Calculated properties

[DFT (PBEsol)] Mg₂N₄TaTi (space group P2/m): lowest ω_opt(Γ) (< 0 if imaginary) = 153.8 cm⁻¹, electron-phonon coupling constant λ = 0.574, electron mean free path (EMFP) at 300 K = 3.954 nm
[PET-MAD-S 1.6 (machine-learned potential)] AlSc₃Zn₂ (space group P3̄m1): lowest ω_opt(Γ) (< 0 if imaginary) = 90.95 cm⁻¹
[DFT (PBEsol)] Cu₂Li₂S₄Ti (space group I4̄2m): lowest ω_opt(Γ) (< 0 if imaginary) = 86.92 cm⁻¹, orientationally averaged electronic relative permittivity ε_r,∞ = 6.035, mean phonon thermal conductivity κ_ph at a temperature of 300 K = 3.979 W m⁻¹ K⁻¹, lattice thermal conductivity perpendicular to the c axis at 300 K = 4.971 W m⁻¹ K⁻¹, κ_L along the c axis at 300 K = 1.996 W m⁻¹ K⁻¹, orientation-averaged phonon thermal conductivity at 300 K for isotopically pure material = 4.002 W m⁻¹ K⁻¹
[PET-OMat-S (machine-learned potential)] AsK₂Na (space group F4̄3m): lowest ω_opt(Γ) (< 0 if imaginary) = 73.53 cm⁻¹
[HSE06 hybrid DFT] zinc oxide (space group F4̄3m), +1.2% [001] uniaxial strain: lowest ω_opt(Γ) (< 0 if imaginary) = 383.2 cm⁻¹
[HSE06 hybrid DFT] Al₂MoNi (space group Fm3̄m): lowest ω_opt(Γ) (< 0 if imaginary) = 196.2 cm⁻¹
[DFT (PBEsol)] Cs₂H₄Mg (space group I4/mmm), under biaxial strain of +2.4% in the (100) plane: lowest ω_opt(Γ) (< 0 if imaginary) = 60.08 cm⁻¹, orientationally averaged electronic relative permittivity ε_r,∞ = 3.759, mean long-wavelength refractive index = 1.939
[PET-OMAD-S (machine-learned potential)] AsBGaSb (space group Cc): lowest ω_opt(Γ) (< 0 if imaginary) = 85.11 cm⁻¹